Simulation summary

| crystal | space group | case | method | remark | result |
|---|---|---|---|---|---|
| 4H-SiC | P63mc | Mn migration by the interstitial mechanism, path: the lowest for long-range travel within one plane, charge +2 | r²SCAN | the supercell may bias an open shell's anisotropy; not checked against measurements | strain derivative of the migration barrier for biaxial strain in the (001) plane (tensile positive) 63 meV/%; min. dE_m/dε over orientations (uniaxial stress ∥ [100], tensile ε > 0) 9 meV/%; maximum strain derivative of the migration barrier over orientations, uniaxial stress along [100] (tensile strain positive) 51 meV/% |
| monoclinic HfO2 | - | diffusion of interstitial Mn, path: the lowest for long-range travel within one plane, charge +3 | HSE | a rival form or path lies close; the supercell may bias an open shell's anisotropy; not checked against measurements | strain derivative of the migration barrier for biaxial strain in the (001) plane (tensile positive) -65 meV/%; strain derivative of the migration barrier for uniaxial stress along [100] (tensile strain positive) -69 meV/% |